* α-cristobalite SiO2(101) with 4.9 NH2 per nm², etch step (*O)2SiF2 + HF(g) → (*O)SiF3 + *OH (HF breaking the Si-O back bond; once the site has reacted with 1 HF), 1.63 nm² cell: RPBE//r2SCAN+rVV10 (remark: r2SCAN+rVV10 missed its lab check on barriers; the surface is metastable, as it has a lower form) activation energy from the adsorbed state 1.59 eV, energy of the transition state with respect to the infinitely separated reactants 1.29 eV, reverse activation energy 0.78 eV
* (-111) face of monoclinic-phase HfO2 hydroxylated to 2.3 terminal and 2.3 bridging OH nm⁻² with 2.3 coadsorbed H2O nm⁻², Sn atom (in C6H18N3Sn; bonded to 3 N, and to 3 O of the surface) of the adsorbed product of the step O-H* + Sn(NMe2)4 → O-Sn(NMe2)3* + HNMe2, coverage 0.76 per nm²: r2SCAN+rVV10 (remark: the product may have lower forms) length of the shortest tin–nitrogen bond 2.07 Å, distance from Sn to its farthest bonded N neighbor 2.21 Å, smallest r(Sn–O) to a substrate atom 2.12 Å, d_max(Sn–O_surf) 2.29 Å, height relative to the topmost heavy atom of the surface before adsorption 0.6 Å
* vacancy-compensated In-doped ZrO2 in the antipolar Pbca structure, 6.25% In on cation sites, 1.56% V_O on O sites, clamped to the polar phase's (001) plane at 0% biaxial strain, in its own lowest orientation, one quasi-random Zr30In2O63 cell: r2SCAN+rVV10 (remark: not checked against measurements) energy difference from the polar Pca2_1 film, E − E_film(Pca2_1) -9.6 meV per formula unit
* unsupported 5-cation-layer ZrO2 (111) slab cleaved from the centrosymmetric orthorhombic Pbcn phase, indexed on a 5.0 × 5.6 × 5.2 Å cell, with 2 × (O replaced by NH) on each face per 48 Å² cell: r2SCAN+rVV10 (remark: not checked against measurements; the Pbcn crystal isn't quite a minimum; the bare film is only metastable; it may have no barrier to the lower form; sensitive to the arrangement of H; only metastable) ionization energy shift with respect to the bare film (referenced to the bulk band edge, average of both faces) -0.59 eV
* H-Si(110) surface with each top Si atom singly terminated, etch step (*Si)(*SiH)SiCl2 + HCl(g) → (*Si)SiCl3 + *SiH2 (HCl breaking the Si-Si chain bond; once the site has reacted with 1 HCl), 1.25 nm² cell: transition-state theory on r2SCAN+rVV10 (remark: this method missed its lab check on barriers) log10 k (k in s⁻¹, reaction from the adsorbed state, 25 °C) -15.1, log10 k (k in s⁻¹, reaction from the adsorbed state, 250 °C) -3.7
* β-Si3N4(0001) with NH2 and NH coverages of 6.0 and 6.0 nm⁻², band of the rock of NH2 bonded to Si (3 modes per cell) at the reacting site before the step N-H* + Ru(EtCp)(dmpd) → N-Ru(EtCp)* + Hdmpd (dmpd = 2,4-dimethylpentadienyl), 1.5 nm² cell: GGA-PBEsol (remark: such values missed their lab check in r2SCAN+rVV10) harmonic freq. (intensity-weighted avg.) 874 cm^-1
* Si0.5Ge0.5(100) 2×1 with a single Cl bonded to each dimer atom, etch step (*Ge)(*Si)GeCl2 + Cl(g) → (*Si)GeCl3 + *Ge• (Cl• breaking the Ge-Ge back bond; once the site has reacted with 1 Cl2), at a site where one Ge atom starts bonded to Cl at 2.18, Cl at 2.27, Si at 2.44, Ge at 2.53 Å, 1.22 nm² cell: transition-state theory on HSE06-D3(BJ)//r2SCAN+rVV10 with a ωB97M-V cluster correction (remark: r2SCAN+rVV10 missed its lab check on barriers; includes the strain of a crowded layer; one random arrangement of the alloy; semilocal DFT tends to lower or remove radicals' barriers; the saddle may be that of another motion) log10 of the surface reaction rate constant in s⁻¹ at 25 °C, from the adsorbed state 10.3, log10 of the surface reaction rate constant in s⁻¹ at 250 °C, from the adsorbed state 11.1
* cubic O3Y2, Hf-O pair (Hf_Y–O_i), charge -1, C1 symmetry, local vibrational mode: the 2nd highest of 3: r2SCAN meta-GGA (remark: may lie within the host's longitudinal optical band) mode kinetic energy fraction on O at 2.49 Å from the defect's O 0.31, proportion of the vibrational mode's kinetic energy localised on the oxygen of the defect 0.20, mode kinetic energy fraction on O at 2.65 Å from the defect's O 0.08, mode kinetic energy fraction on O at 2.53 Å from the defect's O 0.06, fraction of the mode's kinetic energy on an O atom 2.71 Å from the defect O (larger fraction of 2 such atoms) 0.04, fractional contribution to the mode kinetic energy from the lesser contributor of 2 oxygen atoms 2.71 Å from the defect's oxygen 0.03
* amorphous InGaZnO4, O atom (bonded to 1 In and 3 Zn; 3.52 Å from the defect) at an O vacancy with one H 2.2 Å away (charge -1; as H on metal; the missing O was bonded to 1 In, 1 Ga and 1 Zn; the metals nearest to the vacant site are In at 1.6 Å, Ga at 1.7 Å, Zn at 2.5 Å, Zn at 2.7 Å and Ga at 3.7 Å): r2SCAN meta-GGA (remark: such values missed their lab check; a learned potential made the glass; metals trap two of the electrons, and in HSE06 such forms are almost never as stable as charge +1) NQCC C_Q for ¹⁷O 1.43 MHz, electric-field-gradient (EFG) asymmetry η 0.62
* the gas-phase oxidative addition Ru(tmm)(CO)2 + N2H4 → Ru(NH2)2(tmm)(CO)2, tmm: trimethylenemethane: ωB97X-D3(BJ) (remark: a species has a lower, rearranged form; the path may end in a higher isomer of the product) d(N–N) of the cleaved bond in the product 3.85 Å
* amorphous gallium zinc oxide with an atomic Ga:Zn ratio of 1:5, Zn atom (bonded to 4 O; 2.64 Å from the defect) at interstitial H (charge +1; as a hydroxyl; nearest metals Zn at 2.6 Å, Zn at 2.6 Å, Zn at 2.7 Å, Zn at 3.1 Å and Ga at 3.4 Å): LAK on r2SCAN geometries (remark: such values missed their lab check; a learned potential made the glass; includes a lasting rearrangement of the glass) ⁶⁷Zn NMR quadrupolar coupling parameter C_Q 29.7 MHz
* wurtzite-phase GaN in which phosphorus occupies 2.08% of the anion positions, stress-free, Ga48PN47 cell: r2SCAN+rVV10 mean basal-plane Born effective charge of Ga (⊥ c) 2.63 e, Z*33(Ga), mean, with axis 3 along c 2.77 e, mean basal-plane Born effective charge of N (⊥ c) -2.66 e, Z*33(N), mean, with axis 3 along c -2.79 e, mean basal-plane Born effective charge of P (⊥ c) -1.54 e, Z*33(P), mean, with axis 3 along c -1.74 e
* WOF4* on CH3-precovered Si-terminated t-WSi2(112) (4.8 CH3 per nm²), 1.24 nm² cell: rev-vdW-DF2 Bader charge on the adsorbate (net) -0.27 e, ΔWF on adsorption 0.83 eV, harmonic ν_max of the adsorbate 1022 cm^-1
* W in place of one Ta atom 3.3 Å below the N-terminated ε-TaN(10-11) surface: rev-vdW-DF2 (remark: this method missed its lab check on pure metals) substitution energy E_sub (W on the Ta site, elemental solid reference states) 1.43 eV
* O interstitial in amorphous In-Zn-O (In:Zn = 1:5), at a site where it rests at charge 0 as a peroxide ion, with O bonded to In at 2.16 Å, In at 2.21 Å, and O bonded to Zn at 1.97 Å, Zn at 2.00 Å: HSE06 (relaxed in HSE06) (remark: a learned potential made the glass; not checked against measurements, and a related check on crystals missed; one site in one model; includes a lasting rearrangement of the glass; a lower form of another sort isn't counted) U_eff -0.55 eV
* orthorhombic NiSi (nickel silicide) [Pnma], C atoms randomly occupying interstitial sites, 12.0 per 100 lattice sites, begun on the site that a DFT search chose: r2SCAN on PBEsol geometries (remark: the interstitials may not be on their most stable site; a cell changed shape, which a film might not allow; not fully relaxed) ΔE per interstitial when the relaxation is started instead from the site chosen by a machine-learned potential -0.03 eV
* wurtzite AlN [P6_3mc], Mg-Sc pair (Mg_Al–Sc_Al), charge 0, spin 1/2, about Cs symmetry, nucleus: Al with 4 N at 1.89 to 1.90 Å, 2.86 Å from the atom with the most spin: HSE06 hybrid DFT (remark: the isotropic part lacks core polarization) principal ²⁷Al hyperfine coupling of smallest magnitude 7.70 MHz, aluminum-27 A-tensor principal value ranked second by magnitude 7.70 MHz, largest-magnitude principal component of A(²⁷Al) 8.96 MHz
* charge-compensated Ba-doped tetragonal Hf0.5Zr0.5O2 (P42/nmc) with Ba on 3.12% of cation sites and vacancies on 1.56% of O sites, clamped to the polar phase's (111) plane at +1% biaxial strain, in its own lowest orientation, one quasi-random Zr16Hf15BaO63 cell: r2SCAN meta-GGA (remark: the same calculation in r2SCAN+rVV10 missed its lab check; the tetragonal cell is distorted, and is tetragonal only on average) energy difference from the polar Pca2_1 film, E − E_film(Pca2_1) 51.4 meV per formula unit
* CH2NH2* → CH2NH* + H* on θ-CuAl2(101) (Al/Cu-terminated): rev-vdW-DF2 (remark: this method missed its lab check) barrier height from the adsorbed reactant to the transition state 1.14 eV
* Cu [Fm-3m], solute Zn on the (111) surface, unreconstructed, with the A step (close-packed, with a square microfacet), on the vicinal (557) surface with terraces 12.4 Å wide, one Zn per 7.6 Å of step, with Zn in place of a top-layer Cu atom at the step's foot: GGA-PBEsol (remark: converged only to about 0.04 eV) work-function shift Δφ with respect to the clean surface 0.03 eV
* gas-phase oxidative addition of SiH2Cl2 to IrCl3 to form Ir(SiH2Cl)Cl4: CCSD(T)//ωB97X-D3(BJ) (remark: the same calculation in ωB97M-V missed its lab check on activation energies; a large T1 diagnostic; strong spin-orbit coupling is left out; its basis overbinds saddles with such heavy atoms, so the barrier is probably too low) transition-state enthalpy relative to the separated reactants at 298 K for the triplet pathway 1.0 kJ/mol
* a C dangling bond (backed by three Si) with added Cl near the interface of Al2O3 on 4H-SiC(0001), 1.1 Å into the 4H-SiC from interface 2, the C face, (000-1), of 4H-SiC against Al2O3: HISS (remark: one site in one model; shallow levels aren't counted; a lower structure may be missing; the passivant also bonds to other atoms; the passivant doesn't stay bonded at the defect; the defect moves or rebonds away from this site; its depth differs with its charge) stable charge state at the VBM of 4H-SiC 0.00 e, lowest-formation-energy charge state at the 4H-SiC conduction band minimum -2 e
* amorphous In-Ga-Zn-O (In:Ga:Zn = 2:3:1), Ga atom (with a share of the trapped electrons; neighbours O at 1.89, 1.91 and 1.96 Å; nearest metal Ga at 2.49 Å; 2.65 Å from the defect) at interstitial H (charge -1; as a hydroxyl; nearest metals In at 2.3 Å, Ga at 2.5 Å, Ga at 2.6 Å, Ga at 2.7 Å and Zn at 3.0 Å): LAK ΔSCF on r2SCAN geometries (remark: not checked against measurements; a learned potential made the glass; metals trap two of the electrons, and in HSE06 such forms are almost never as stable as charge +1; includes a lasting rearrangement of the glass; without the cell's charged background, about 0.2 eV higher per unit of positive charge) Ga 2p core-level binding energy shift relative to the Ga average in the defect-free film -0.41 eV
* dissociation of Rh(hfac)(CO)* into Rh(CO)* and hfac* on Rh(100), hfac: hexafluoroacetylacetonate: optB88-vdW//rev-vdW-DF2 (remark: the same calculation in rev-vdW-DF2 missed its lab check) barrier height from the adsorbed reactant to the transition state 1.17 eV
* amorphous In-Ga-Zn-O (In:Ga:Zn = 1:2:1), Ga atom (bonded to 4 O; 3.43 Å from the defect) at interstitial H (charge -1; as H on metal; nearest metals Ga at 1.5 Å, Zn at 2.3 Å, Ga at 3.1 Å, Ga at 3.2 Å and Ga at 3.2 Å): HSE06 on r2SCAN geometries (remark: such values missed their lab check; a learned potential made the glass; usually not the lowest form at this charge) ⁷¹Ga quadrupolar coupling constant C_Q 14.6 MHz
* interstitial H near the interfaces of the ZrO2/SiO2/Si(001) structure, 0.7 Å into the amorphous SiO2 from interface 2, the first interface of SiO2 with ZrO2, bonded to 1 O at charge +1, bonded to 1 Zr at charge -1: r2SCAN meta-GGA (remark: one site in one model; one charge is only metastable; the H stays a proton, with its electrons on the stack's own atoms; the same calculation in HSE06 missed its lab check) E(+1/0) − EV, with EV of Si 2.23 eV
* alpha-Al2O3 [R-3c], Pt on Al's site, charge +2, spin 1/2, about C1 symmetry, nucleus: Pt with 6 O at 1.90 to 1.98 Å, part of the defect and with the most spin: HSE06 hybrid DFT (remark: transition-metal guests' couplings missed their lab check; much of the isotropic part may be the PAW potential's error; the orbital term is left out, and may be large) smallest-magnitude principal ¹⁹⁵Pt HFCC -315 MHz, platinum-195 hyperfine interaction principal value of second-largest magnitude -436 MHz, largest-magnitude principal ¹⁹⁵Pt HFCC -887 MHz, core-polarisation contribution to the ¹⁹⁵Pt Fermi-contact hyperfine constant -794 MHz
* the reaction Ru(C2H5)Cp(CO)2* → Ru(C2H5)Cp(CO)* + CO* on Ru(10-15) precovered with 8.9 CO per nm², 1.69 nm² cell: rev-vdW-DF2 (remark: this method missed its lab check on clean surfaces' barriers) barrier height from the adsorbed reactant to the transition state 0.81 eV
* ZB AsGa, Be-Si pair (Be_Ga–Si_Ga), charge 0, Cs symmetry, local vibrational mode: the 3rd highest of 6: RPBE at r2SCAN's lattice ω_harm (64-site cell, 1 k-point) 454 cm^-1
* amorphous In-Ga-Zn-O (In:Ga:Zn = 3:2:1), O atom (bonded to 3 In and 1 Zn; 3.96 Å from the defect) at interstitial H (charge +1; as a hydroxyl; nearest metals Ga at 2.3 Å, Zn at 2.5 Å, Ga at 2.7 Å, In at 2.7 Å and Ga at 3.0 Å): r2SCAN meta-GGA (remark: such values missed their lab check; a learned potential made the glass) NQCC C_Q for ¹⁷O -2.40 MHz, electric-field-gradient (EFG) asymmetry η 0.85
* N2 adsorbed on 4H-SiC(0001), with one H on each top Si atom, coverage 1.02 per nm², intact: rev-vdW-DF2//r2SCAN+rVV10 (remark: not checked against measurements) adsorption energy (negative if bound) -0.07 eV
* Ru substituting for Al at the coincidence interface of Al3Sc(111) with two sheets of graphene, one solute atom per 0.87 nm², matched at 3:16 surface cells, rotated by 30°, graphene strained by 1.8% and 1.8%: rev-vdW-DF2 (remark: not checked against measurements; an idealized interface, with no sites tried inside the graphene; a lower, rearranged form isn't counted) segregation energy at the most stable site, relative to a substitutional site in bulk Al3Sc (negative = favorable segregation) 0.44 eV